First-principles data

r²SCAN run on Zr4Pd2O (space group Fd-3m) finished: crystallographic density D_x = 8.07 g/cc
r2SCAN+U run on CuCo2P2O8 (space group P-1) finished: energy separation to the next valence band of the same spin = 0.26 eV